compound  symmetry  method  transition-state energy for splitting NH3 by a learned potential, which relaxed the structures [eV]  adsorption energy of whole NH3 by a learned potential, which relaxed the structures [eV]  energy of NH3's fragments side by side by a learned potential, which relaxed the structures [eV]
(0 0 1) Al2BaLa2Si2 surface  Immm  PET-MAD  -0.23  -0.79  -1.36
(10-10) CaNi3Zn2 surface  P6/mmm  PET-MAD  -0.34  -0.78  -2.03
(0 0 1) Co2Si2Y surface  I4/mmm  PET-MAD  -0.04  -0.94  -0.90